- Sc$_4$AsSe$_3$ (space group P6$_3$/mmc): DFT (PBEsol) resistivity at 300 K of a square wire 8 nm wide 38.6 μΩ cm
- B2 ZnCu: DFT (PBEsol) resistivity at 300 K of a square wire 8 nm wide 11.8 μΩ cm